DFT results

According to r2SCAN+rVV10, the fluorinated β-Ga₂O₃ (010) surface in reconstructed form, terminal and bridging F present, with 2.2 O per nm² replaced by 2 F each (1.37 nm² supercell) (remark: a rebuilt layer, which a real surface needn't reach) has a mean Bader charge before the modification, lifted surface Ga bonded to 1 F of the added atoms of 2.13 e, an average Bader charge after modification on lifted surface Ga bonded to 1 added F of 2.10 e, a mean length of the intact back bonds to F, O before the modification (lifted surface Ga bonded to 1 F of the added atoms) of 1.949 Å and a mean length of the intact back bonds to F, O after the modification (lifted surface Ga bonded to 1 F of the added atoms) of 1.835 Å.
At the r2SCAN+rVV10 with HSE06 band edges level, a F(As) center in ordered AlSb₀.₇₅As₀.₂₅ [P4̄3m, No. 215] (chemically ordered alloy, growth conditions giving the lowest formation energy, Δμ(F) = -5.22 eV, Δμ(As) = -1.22 eV with respect to elemental F and As) (remark: not checked against measurements) shows a defect formation energy ΔH_D,q (q = +2, E_F = E_V) of 2.08 eV, a defect formation energy ΔH_D,q (q = +1, E_F = E_V) of 2.65 eV, a defect formation energy ΔH_D,q (q = 0, E_F = E_V) of 2.92 eV, a defect formation energy ΔH_D,q (q = -1, E_F = E_V) of 4.22 eV, a defect formation energy ΔH_D,q (q = -2, E_F = E_V) of 5.41 eV and a defect formation energy at mid-gap of 2.92 eV.
According to PBEsol ΔSCF on r2SCAN+rVV10 geometries, a C atom (bonded to H and 2 C, and to Co of the surface; C-C 1.43 to 1.44 Å, C-surface Co 2.36 Å; one of 2 alike) of intact adsorbed PhSH on pristine Co(0001) (areal coverage of 1.19 per square nanometer) (remark: its lab check passed, but had no case like this; at best metastable, as a reacted form is lower) has a C 1s BE (vs. E_F, one-point calibration to experiment) of 284.88 eV.
At the hybrid DFT (HSE06) level, Al on Hf's site next to W on Hf's site in HfZrO4 [Pc] (polar orthorhombic phase, Hf and Zr in alternate (001) planes, charge -1, spin 1, about C1 symmetry, nucleus: Zr with 7 O at 2.09 to 2.29 Å, 3.38 Å from the atom with the most spin) shows a local spin population from Voronoi analysis of 0.007 electrons, a local s-channel spin population (PAW-sphere projection) of 0.003 electrons and an atomic d spin population ρ_d (PAW sphere) of 0.005 electrons.
According to DFT (r2SCAN), the B(Al)–Ge(Al) center in wurtzite AlN (q = -1, point group Cs) has a minimum B-N bond distance at the defect site of 1.383 Å and a total spin magnetic moment of 0 μ_B.
At the hybrid DFT (HSE06) level, an Agᵢ center in cubic BN (in the most stable geometry along its diffusion pathway) (remark: not checked against measurements) shows a P_min (q = 0), lowest principal value of the elastic dipole tensor P_ij (P > 0 for expansion) of 44.1 eV, an intermediate eigenvalue of the elastic dipole tensor in charge state 0 (positive for lattice expansion) of 58.1 eV and a largest principal value of the elastic dipole tensor in charge state 0 (positive for lattice expansion) of 79.0 eV.
At the DFT (r2SCAN) level, Li on Al's site in GaAl3P4 [P-43m] (an ordered alloy) shows a net atomic charge of Li from Bader analysis, defect charge state +4 of 0.87 e and a net atomic charge of Li from Bader analysis, defect charge state -2 of 0.85 e.
According to ωB97M-V/SMD//B3LYP-D4, the first transition state in the aqueous cleavage of the Si-O bond of Si(CH3)(OH)2-OSiH3 (a cluster model of a low-k organosilicate) by HF (6 further explicit waters, etchant at 1 mol/L, associative path; at this point: Si-F forms) has a Wiberg bond order between the central Si and the leaving O of 0.65, a partial charge on the central Si from IAO population analysis of 1.81 e, a leaving O atom charge (IAO) of -1.03 e and a WBI(Si–F, forming) of 0.19.